Calculated properties

| formula | symmetry | system | theory | remark | resistivity from phonons at 300 K (in the basal plane) [μΩ cm] | resistivity from phonons at 300 K (along c) [μΩ cm] | electron-phonon coupling constant λ | electrons' mean free path at 300 K [nm] |
|---|---|---|---|---|---|---|---|---|
| ZnZr3Ti2 | #123 | using the MgZr3Ti2 cell parameters | DFT (PBEsol) | doubtful | 153.1 | 229.8 | 2.585 | 0.973 |
| Ca2AgY | #99 | - | DFT (r2SCAN) | - | 48.14 | 28.94 | 0.350 | 5.380 |
| ZrNi2Si2 | #139 | -0.75% [001] uniaxial strain | DFT (r2SCAN) | - | 15.97 | 8.723 | 0.306 | 8.481 |
| TaMoCo6 | #187 | - | DFT (PBEsol) | - | 17.36 | 11.52 | 0.215 | 8.377 |
| Hf2C | #136 | - | DFT (r2SCAN) | - | 32.19 | 19.15 | 0.401 | 5.241 |
| TiZn3 | #123 | - | DFT (r2SCAN) | - | 11.65 | 14.98 | 0.319 | 8.559 |
| ScY3Ag2 | #123 | using the LaY3Ag2 cell parameters | DFT (PBEsol) | - | 34.64 | 165.6 | 0.386 | 3.464 |
| ZnRuAs | #129 | - | DFT (r2SCAN) | - | 32.52 | 55.52 | 0.615 | 4.254 |
| Ba2Zn2SiAl | #187 | using the Ba2Zn2SiSn cell parameters | DFT (PBEsol) | - | 42.29 | 400.1 | 0.433 | 4.463 |
| Ta4GeSi | #97 | using the Hf4GeSi cell parameters | DFT (PBEsol) | - | 101.4 | 55.75 | 0.736 | 2.473 |
| CaLuZn | #107 | using the CaLaZn cell parameters | DFT (PBEsol) | - | 42.83 | 37.24 | 0.329 | 4.648 |
| HfReSi | #189 | - | DFT (r2SCAN) | - | 81.52 | 25.51 | 0.224 | 8.162 |